When Hf2SSe3 [Fmm2] is calculated with rVV10, the density of states within about 0.2 eV of the Fermi energy is 0.512 states/eV per atom, the modulus of rigidity (Hill average) is 31.48 GPa, the isotropic Young's modulus in the Voigt–Reuss–Hill (VRH) scheme is 83.87 GPa and the ν (Hill average) is 0.332.

When Sc$_4$CSeS$_2$ [P-1] ((001)-plane biaxial strain: +1.2%) is calculated with r2SCAN meta-GGA, the density of states within about 0.4 eV of the Fermi energy is 0.331 states/eV per atom, the E$_{strain}$ is 3.358 meV per atom and the half-trace of the in-plane stress tensor (compression negative) is 2.553 GPa.

We ran DFT (PBEsol) on NiRh$_2$Ru$_7$ [P3m1] ((0001)-plane biaxial strain: -3%) and found that its calculated band gap E$_g$ is 0.00 eV.

When Ni$_2$LaS$_4$ [I4$_1$/a] (ferromagnetic (110) sheets with alternating magnetization) is calculated with DFT (PBEsol) (remark: doubtful), the maximum local spin moment is 0.280 μB.

When W$_2$ZrTa$_3$C$_3$ [P3m1] is calculated with r2SCAN meta-GGA, the heat of formation is -0.50 eV/atom.

When MoTaTi$_2$ [P4/mmm] (cell parameters taken from Ti$_2$TaFe) is calculated with MS1, the density of states within about 0.2 eV of the Fermi energy is 1.320 states/eV per atom and the avg. Fermi velocity v$_F$ is 3.877 10⁵ m/s.

When ruthenium diselenide (RuSe$_2$) [P4$_2$/mnm] is calculated with r2SCAN meta-GGA, the mean NN distance is 2.445 angstrom, the lattice parameter a is 5.634 angstrom, the cell parameter along the c axis is 3.839 angstrom and the mean Se-site bond distance (CN = 3) is 2.455 angstrom.

When MnAlSbS [R3m] is calculated with HSE06 hybrid DFT (remark: not the ground state), the calculated band gap E$_g$ is 1.26 eV.

When carbon disulfide (CS$_2$) [P4$_2$/mnm] (pressure: 0.5 GPa) is calculated with r2SCAN+rVV10, the volume change is -6.247 %.

When RuCaBa$_2$Se$_6$ [I4/m] ((001)-plane biaxial strain: +2.4%) is calculated with HSE06 hybrid DFT, the magnetic moment is 0.00 μB/atom.

We ran DFT (PBEsol) on ReKBr$_6$ [R-3] ((0001)-plane biaxial strain: -3%) and found that its volume is 30.7 Å^3/atom.

When NiV$_6$P [Pm-3] is calculated with r2SCAN meta-GGA, the density of states within about 0.4 eV of the Fermi energy is 1.003 states/eV per atom, the spin polarisation in the vicinity of the Fermi level is 5.37 % and the maximum local spin moment is 0.452 μB.

When C6H5N3OS [P21] is calculated with HSE06+D3(BJ), the calculated minimum direct band gap is 3.555 eV.

We ran DFT (PBEsol) on BaO4 [C2/c] and found that its heat of formation is -1.12 eV/atom.

We ran PET-OMAD-S (machine-learned potential) on MgCdZn4S6 [P3m1] and found that its lowest ω$_{opt}$(Γ) (< 0 if imaginary) is 34.59 cm^-1.

When SnGa$_2$Pd$_3$Sr$_3$ [Amm2] is calculated with r2SCAN+SOC, the density of states within about 0.4 eV of the Fermi energy is 0.439 states/eV per atom.

We ran r2SCAN meta-GGA on CoRu$_2$Si [F-43m] (cell parameters taken from Fe$_2$CoSi) and found that its elastic constant C$_{12}$ is 467.3 GPa, its elastic constant C$_{44}$ is 182.9 GPa, its maximum local spin moment is 1.535 μB and its ν (Hill average) is 0.428.

We ran DFT (PBEsol) on Pd$_3$Rh [Pmmm] (remark: doubtful) and found that its magnetic moment is 0.19 μB/atom.

When Rb$_2$TeO$_2$F$_4$ [I4/m] (-1.5% strain applied along the [100] axis) is calculated with evGW@r2SCAN, the calculated band gap E$_g$ is 8.52 eV.

We ran HSE06 hybrid DFT on FeInNa$_2$O$_4$ [P2/m] and found that its magnetic moment is 0.00 μB/atom.

When C$_{12}$H$_8$O$_4$S$_4$ [C222$_1$] ((001)-plane biaxial strain: +2.4%) is calculated with rVV10 (remark: doubtful), the hole effective mass (harmonic mean over directions) is 7.942 m0.

When AlFe$_4$Hf$_3$ [R-3m] is calculated with r2SCAN meta-GGA, the density of states within about 0.2 eV of the Fermi energy is 0.645 states/eV per atom, the modulus of rigidity (Hill average) is 104.3 GPa, the isotropic Young's modulus in the Voigt–Reuss–Hill (VRH) scheme is 263.7 GPa, the elastic constant C$_{11}$ is 319.3 GPa, the elastic constant C$_{12}$ is 110.4 GPa and the elastic constant C$_{13}$ is 127.4 GPa.

We ran DFT (PBEsol) on SnAlNb$_4$ [I422] (remark: without LO-TO splitting) and found that its highest phonon wavenumber at q = 0 (without LO–TO splitting) is 393 cm^-1.

We ran DFT (PBEsol) on NaLi3O4 [P-1] (P-1 order with 56% unlike pairs) and found that its lattice parameter a is 4.263 angstrom, its b-axis lattice constant is 6.124 angstrom and its cell parameter along the c axis is 6.772 angstrom.

We ran DFT (PBEsol) on Co$_2$Pt [Fd-3m] (tetrahedral magnetic structure) and found that its mean NN distance is 2.471 angstrom.

When SnSiO$_4$ [Cmmm] is calculated with MACE-MPA-0 (machine-learned potential), the volume is 10.2 Å^3/atom.

We ran DFT (PBEsol) on Hf3TiBi2As2 [P-3m1] (P-3m1 order with 0% unlike pairs) and found that its volume is 21.2 Å^3/atom.

We ran r2SCAN+rVV10 on PtHfS$_4$ [P-3m1] (remark: doubtful: it includes the strain energy of another functional's geometry) and found that its heat of formation is -1.19 eV/atom.

We ran SCAN on VMg$_2$Sb$_3$ [Cmcm] and found that its density of states within about 0.4 eV of the Fermi energy is 0.516 states/eV per atom.

We ran HSE06 hybrid DFT on AgPSe [Pnma] and found that its calculated band gap E$_g$ is 0.00 eV.

We ran r2SCAN meta-GGA on Ti2IrGa3 [R-3m] (on the lattice of Hf2IrGa3) and found that its mean NN distance is 2.706 angstrom and its mean Ti-site bond distance (CN = 16) is 3.072 angstrom.

When Pb$_2$CaS$_3$ [I4/mmm] is calculated with PET-OMAD-S (machine-learned potential) (remark: without LO-TO splitting), the highest phonon wavenumber at q = 0 (without LO–TO splitting) is 221 cm^-1.